First-principles data

Calculations on orthorhombic NbCo2Ir (Ama2, No. 40) with r²SCAN yield a minimum cobalt–iridium bond distance d_min of 2.53 Å, a minimum Co–Co interatomic distance of 2.56 Å and a minimum niobium–iridium bond distance d_min of 2.61 Å.
Calculations on tetragonal Y2Pd3GaSi4 (P-4m2, No. 115) with r²SCAN yield a 4p orbital population per Ga atom (occupied states) of 2.3, an occupied Ga 4p band centre relative to EF of -4.73 eV, a 3p orbital population per Si atom (occupied states) of 2.9 and an occupied Si 3p band centre relative to EF of -3.85 eV.
With r²SCAN, we obtain for tetragonal LaNiRhGaSn (P4/nmm, No. 129) a 4d orbital population per Rh atom (occupied states) of 8.5, an occupied Rh 4d band centre relative to EF of -2.45 eV, a 4s orbital population per Ga atom (occupied states) of 1.2, an occupied Ga 4s band centre relative to EF of -6.76 eV, a 4p orbital population per Ga atom (occupied states) of 1.9 and an occupied Ga 4p band centre relative to EF of -3.06 eV.
With r²SCAN, we obtain for orthorhombic Y2Pd5Ga3 (Cmc21, No. 36) a 4p orbital population per Ga atom (occupied states) of 2.2 and an occupied Ga 4p band centre relative to EF of -3.08 eV.